DFT results

a single Bi adatom at a B step (with a triangular microfacet) of Ir(111) by r2SCAN+rVV10 (remark: this method missed its lab check on metal adatoms; the program warned about an electronic state) → adsorption energy of the adatom attached to the step from the lower terrace, free-atom reference (negative = bound) -5.033 eV